Calculated properties

At the r²SCAN ΔSCF on r²SCAN+rVV10 geometries level, a surface Ru atom (bonded to O and 9 Ru, and to C of the adsorbate; 1.1 Å below the adsorbate-free surface's top heavy atom; one of 2 alike) beside intact adsorbed CH2 on (2×2)-O_hcp/Ru(0001) at θ_O = 0.25 (adsorbed at an areal density of 0.99/nm²) shows a Ru 3d5/2 core-electron binding energy (CEBE) from E_F on a scale anchored to one measured line of 280.13 eV, a Ru 3d5/2 binding energy shift relative to the substrate peak of 0.14 eV, a Ru 3d5/2 CLS in the initial-state approximation, relative to the substrate peak of 0.15 eV and a relaxation contribution to the Ru 3d5/2 chemical shift with respect to the substrate peak of -0.01 eV.